Simulation summary

Co2PI (P-6m2, #187), P = 10 GPa by DFT (PBE) -> mean density of states in a window of roughly ±0.2 eV centred on EF 0.706 states/eV per atom, average electron speed at the Fermi level 3.231 10⁵ m/s
Si2CGe (Pmm2, #25), under +4.5% shear between [100] and [001] by DFT (PBEsol) -> mean density of states in a window of roughly ±0.2 eV centred on EF 0.150 states/eV per atom, average electron speed at the Fermi level 4.766 10⁵ m/s, ΔE vs. the undeformed cell 8.405 meV atom⁻¹, shear stress component 3.824 GPa
Ta2W (Fmmm, #69) by DFT (PBE) -> mean density of states in a window of roughly ±0.2 eV centred on EF 0.907 states/eV per atom, average electron speed at the Fermi level 5.706 10⁵ m/s
C15 NbCr2 (Fd-3m), +2.4% biaxial strain in the (001) plane by DFT (PBEsol) -> mean density of states in a window of roughly ±0.2 eV centred on EF 1.047 states/eV per atom, ΔE vs. the undeformed cell 11.18 meV atom⁻¹, average in-plane normal stress (+ tensile, − compressive) 5.229 GPa
CrTiSb (P-62m, #189) by rev-vdW-DF2 -> mean density of states in a window of roughly ±0.2 eV centred on EF 0.955 states/eV per atom, spin polarization near the Fermi level -15.63 %, largest on-site spin moment 2.229 μB
PtWSe4 (P2/m, #10) by optB88-vdW -> mean density of states in a window of roughly ±0.2 eV centred on EF 0.540 states/eV per atom
HfMgCaGe2 (Cmmm, #65), (001)-plane biaxial strain: +2%, cell clamped out of plane by DFT (PBE) -> mean density of states in a window of roughly ±0.2 eV centred on EF 0.318 states/eV per atom, ΔE vs. the undeformed cell 8.519 meV atom⁻¹, average in-plane normal stress (+ tensile, − compressive) 3.066 GPa
Co3Pd (R-3m, #166), biaxial ε∥ = -1.5%, (0001) plane by WC -> mean density of states in a window of roughly ±0.2 eV centred on EF 1.130 states/eV per atom, average electron speed at the Fermi level 2.977 10⁵ m/s, spin polarization near the Fermi level -69.89 %, largest on-site spin moment 1.793 μB